Simulation summary

| crystal | space group | system | theory | result |
|---|---|---|---|---|
| NiRh4 | I4/m, no. 87 | under 2.5 GPa pressure | HSE03 | lowest zone-centre optic mode frequency (negative when imaginary) 146.3 cm⁻¹ |
| B2NP | P-4m2, no. 115 | - | PBEsol+D4 | lowest zone-centre optic mode frequency (negative when imaginary) 255.6 cm⁻¹ |
| Al3PtTa2 | R-3m, no. 166 | - | PBEsol | lowest zone-centre optic mode frequency (negative when imaginary) 89.43 cm⁻¹ |
| LaNi2BiC | Cmcm | - | MACE-MPA-0 (machine-learned potential) | lowest zone-centre optic mode frequency (negative when imaginary) 42.25 cm⁻¹ |
| Pt2SrBaGe6 | Amm2, no. 38 | - | PBEsol | lowest zone-centre optic mode frequency (negative when imaginary) 81.58 cm⁻¹ |
| AlSbO4 | P21/c | on the lattice of ScSbO4 | r2SCAN | lowest zone-centre optic mode frequency (negative when imaginary) 131.7 cm⁻¹; relative permittivity εr (electronic contribution, averaged over directions) 4.176; mean long-wavelength refractive index 2.044 |
| Al2C3N6 | R-3c, no. 167 | - | r2SCAN | lowest zone-centre optic mode frequency (negative when imaginary) 86.04 cm⁻¹ |
| Hg2CdZnTe4 | I-4 | - | PBEsol | lowest zone-centre optic mode frequency (negative when imaginary) 25.71 cm⁻¹; average lattice thermal conductivity at room temperature 1.702 W/(m K); phonon thermal conductivity perpendicular to the c-axis at room temperature 1.754 W/(m K); c-axis lattice thermal conductivity at room temperature 1.599 W/(m K); mean phonon thermal conductivity κph at room temperature, excluding phonon-isotope scattering 1.707 W/(m K) |
| Cd6Te5Se | Cm | +2.25% biaxial strain in the (010) plane, other dimensions held | r2SCAN | lowest zone-centre optic mode frequency (negative when imaginary) 28.96 cm⁻¹ |
| WPbBaO6 | P312, no. 149 | under 2 GPa pressure | PBEsol | lowest zone-centre optic mode frequency (negative when imaginary) 25.08 cm⁻¹; relative permittivity εr (electronic contribution, averaged over directions) 5.114; mean long-wavelength refractive index 2.261 |
| Ni2Y2GeSi | P-6m2, no. 187 | with the lattice vectors of La2Ni2GeSi | PET-OMat-S (machine-learned potential) | lowest zone-centre optic mode frequency (negative when imaginary) 65.67 cm⁻¹ |
| delafossite GaCuO2 | R-3m, no. 166 | - | PBEsol | lowest zone-centre optic mode frequency (negative when imaginary) 130.5 cm⁻¹ |
| Ag4SnIn | P4/mmm | - | PET-OMat-S (machine-learned potential) | lowest zone-centre optic mode frequency (negative when imaginary) 48.19 cm⁻¹ |
| Nb4Mo | I4/m | - | HSE06 | lowest zone-centre optic mode frequency (negative when imaginary) 161.7 cm⁻¹ |
| CuW2 | P-3m1, no. 164 | - | HISS+SOC | lowest zone-centre optic mode frequency (negative when imaginary) 75.06 cm⁻¹ |
| PdZrSi2 | R-3m, no. 166 | - | r2SCAN | lowest zone-centre optic mode frequency (negative when imaginary) 143.6 cm⁻¹; phonon-limited basal-plane resistivity at room temperature 25.77 μΩ·cm; phonon-limited resistivity along the c axis at room temperature 19.07 μΩ·cm; electron-phonon mass enhancement parameter λ 0.289; electronic mean free path at room temperature 12.23 nm |
| RuAl5 | P-3m1 | - | r2SCAN | lowest zone-centre optic mode frequency (negative when imaginary) 79.72 cm⁻¹ |
| TiNbSiGe3 | C2, no. 5 | - | PBEsol | lowest zone-centre optic mode frequency (negative when imaginary) 111.9 cm⁻¹; electron-phonon mass enhancement parameter λ 0.259; electronic mean free path at room temperature 13.62 nm |
| Heusler ScCu2In | Fm-3m | -2% biaxial strain in the (001) plane | CHGNet 0.3.0 (machine-learned potential) | lowest zone-centre optic mode frequency (negative when imaginary) 44.44 cm⁻¹ |
| Ti2N2S | I4/mmm | - | r2SCAN | lowest zone-centre optic mode frequency (negative when imaginary) 81.57 cm⁻¹ |
| WMoTa10 | C2/m, no. 12 | -0.75% (001) biaxial strain | PBEsol | lowest zone-centre optic mode frequency (negative when imaginary) 74.67 cm⁻¹ |
| MgRbSbI6 | P312, no. 149 | under 4 GPa pressure | r2SCAN | lowest zone-centre optic mode frequency (negative when imaginary) -25.54 cm⁻¹; relative permittivity εr (electronic contribution, averaged over directions) 4.925; mean long-wavelength refractive index 2.219; birefringence n∥ − n⊥ relative to the optic axis -0.139 |
| MgZnSe2 | R3m | - | optPBE-vdW | lowest zone-centre optic mode frequency (negative when imaginary) 52.60 cm⁻¹ |
| ZnHf | P4/nmm, no. 129 | - | HISS | lowest zone-centre optic mode frequency (negative when imaginary) 109.8 cm⁻¹ |